Simulation summary

- Yb-substituted m-phase Hf0.5Zr0.5O2 (P21/c) with an Yb cation fraction of 6.25% and a compensating O-vacancy fraction of 1.56%, 0 GPa, Hf15Zr15Yb2O63 quasirandom supercell, single configuration: r2SCAN+rVV10 average Bader charge of Yb 2.19 e, average Bader charge of Hf 2.72 e, average Bader charge of Zr 2.68 e, average Bader charge of O -1.36 e